Simulation summary

Within r2SCAN+rVV10, the etch step (*NH)3SiF + HF(g) → (*NH)2SiF2 + *NH2 (HF breaking the Si-N back bond; NH in place of three of the site's O neighbours) on hydroxylated low-cristobalite SiO2(101) with 4.9 non-geminal silanols per nm² (1.63 nm^2 surface supercell) is found to have a length of the Si–F bond formed in the reaction, in the product geometry of 1.59 Å and a length of the N–H bond formed in the reaction, in the product geometry of 1.01 Å.